β-CsPbBr$_{3}$, (001) in-plane biaxial strain of +1.2% / HSE06 / relative change in the (001) interplanar spacing -0.600 %
Nb$_{2}$Sn$_{3}$Pb in Fdd2, orthorhombic / HSE06 / ΔE$_{f}$ -0.11 eV per atom
Sn3GeO8 in Immm, -2.4% biaxial strain in the (001) plane / HSE06 / longest O bond length in the first coordination shell 2.082 Å / relative change in the (001) interplanar spacing 0.823 %
MnPd$_{2}$Ni in P4/mmm, tetragonal / PET-OMat-S (machine-learned potential) (remark: not the ground state) / cell volume per atom 14.1 Å³/atom
ZnIn$_{4}$As$_{4}$S in R3m, rhombohedral, lattice fixed to that of ZnGa$_{4}$As$_{4}$S / WC / calculated E$_{g}$ 0.30 eV
CaCoNiSi$_{2}$ in I$\bar{4}$m2, tetragonal / r2SCAN / elastic constant C$_{44}$ 90.56 GPa / Poisson's ratio (Voigt–Reuss–Hill average) 0.252 / longitudinal sound speed in the polycrystalline material 6.590 km/s / v$_{t}$ (polycrystal) 3.795 km/s / Debye temperature derived from elastic moduli 509.9 K
WFe$_{5}$ in P$\bar{6}$2m, hexagonal / LDA (remark: doubtful) / electronic DOS in a window of about ±0.2 eV centered on the Fermi energy 1.165 states/eV per atom
La$_{4}$As$_{2}$SSe$_{2}$ in C2/m, monoclinic / r2SCAN / cell parameter a 16.31 Å / unit-cell edge length b 4.397 Å / c-axis lattice parameter 7.451 Å / ρ$_{calc}$ 5.697 g cm⁻³ / mean nearest-neighbour distance 2.955 Å / β (conventional cell) 102.4 degrees
Pb$_{2}$SeS$_{3}$ in Pmc2$_{1}$, orthorhombic / HSEsol / calculated lowest direct bandgap 1.121 eV / median optical transition energy E$_{med}$ 3.962 eV
Ga$_{2}$In$_{5}$As$_{2}$Sb$_{5}$ in R3m, rhombohedral / r2SCAN / cell volume per atom 31.5 Å³/atom
La$_{2}$Ni$_{3}$ZnSb$_{4}$ in P$\bar{4}$m2, tetragonal, uniaxially strained by +0.5% along [110] / PBEsol+DMFT / largest long-lived d-shell local moment in the paramagnetic state 0.033 Bohr magnetons / maximum equal-time d-shell moment 0.935 Bohr magnetons / effective mass enhancement 1.130
CoNi$_{3}$ in I4/mmm, tetragonal / EAM (force field) / arithmetic mean of the Voigt and Reuss shear moduli 79.60 GPa / E$_{VRH}$ 208.1 GPa / elastic constant C$_{11}$ 238.0 GPa / elastic constant C$_{12}$ 150.8 GPa / elastic constant C$_{13}$ 150.2 GPa / elastic constant C$_{33}$ 237.3 GPa